DFT results

- Tl2ZrBr2Cl4 in C2/m: r²SCAN+rVV10 energy spacing of the two uppermost valence bands 0.08 eV
- Cr1 Ir5 in Cmmm: r2SCAN meta-GGA C$_{44}$ 261 GPa, C$_{55}$ 271 GPa, C$_{66}$ 261 GPa
- Ba3 Cr1 Hf2 O9 in C2/m: r²SCAN+U number of electrons in occupied 5p states per Ba atom 5.9, centroid of the occupied Ba 5p PDOS (E$_{VBM}$ = 0) -10.61 eV, number of electrons in occupied 3d states per Cr atom 3.9, centroid of the occupied Cr 3d PDOS (E$_{VBM}$ = 0) -2.86 eV, number of electrons in occupied 5d states per Hf atom 1.8, centroid of the occupied Hf 5d PDOS (E$_{VBM}$ = 0) -3.20 eV
- Ca5Bi3O12 in P-62m: r2SCAN meta-GGA shear modulus G 58.1 GPa, elastic modulus 148 GPa, Poisson's coefficient ν 0.27, density ρ 6.12 g/cm3, bulk modulus 106 GPa, universal anisotropy index A^U 0.15
- Ru4 Zn1 Zr3 in R-3m: r2SCAN meta-GGA ΔH$_f$ -0.58 eV per atom
- Ca1 Si2 Y2 in P4/mbm: r2SCAN meta-GGA worst-axis ρ$_{0λ}$ 43.6 ×10⁻¹⁶ Ω m²
- K1 Mn1 Sc1 Te3 in Cmcm: r²SCAN+rVV10 mean Bader effective charge Q$_B$ of K 0.81 e, mean Bader effective charge Q$_B$ of Mn 0.86 e, mean Bader effective charge Q$_B$ of Sc 1.70 e, mean Bader effective charge Q$_B$ of Te -1.12 e
- VMnFe4Si2 in R-3m: r2SCAN meta-GGA plasma frequency 1.94 eV, root-mean-square Fermi velocity 2.20 ×10⁵ m/s, λ × ρ$_0$ 31.0 ×10⁻¹⁶ Ω m², lowest plasma frequency ω$_p$ 1.25 eV, ω$_p$,max 2.21 eV, product of bulk resistivity and mean free path (ρ$_{0λ}$) along the optimal axis 24.8 ×10⁻¹⁶ Ω m²
- Ag2 Ca3 Ga1 in P4/mmm: r2SCAN meta-GGA shear modulus G 20.9 GPa, elastic modulus 53.5 GPa, Poisson's coefficient ν 0.28, density ρ 4.53 g/cm3, bulk modulus 41.1 GPa, universal anisotropy index A^U 0.64
- Cd1 Ga1 Gd1 in P-62m: r2SCAN meta-GGA nearest-neighbour Cd–Ga distance 2.79 Å, nearest-neighbour Gd–Ga distance 3.07 Å
- Ca1 Cu3 La1 in Cmcm: r2SCAN meta-GGA interband ε$_2$ at 3 eV 7.6, interband ε$_2$ at 5 eV 3.7
- F3 Sb1 in Imm2: r²SCAN+rVV10 energy spacing of the two uppermost valence bands 1.35 eV